Calculated properties

Crystal  Case  Theory  Net spin on the atom (in its Voronoi cell) [electrons]
elemental silicon (Si)  carbon at an interstitial site neighboring an aluminum substitutional (C_i–Al_Si), charge 0, spin 1/2, about C2v symmetry, nucleus: Si with 4 Si at 2.36 to 2.37 Å, 4.95 Å from the atom with the most spin, mean of 4 alike  PBEsol on HSE06 geometries  0.003